GaLiO<sub>2</sub> (space group #160)
functional: r²SCAN
ω<sub>max</sub>(Γ) of the simulation cell: 757.0 1/cm

Sr4IrRuO8 (space group Cmmm)
functional: PBEsol
remark: doubtful
ω<sub>max</sub>(Γ) of the simulation cell: 817.0 1/cm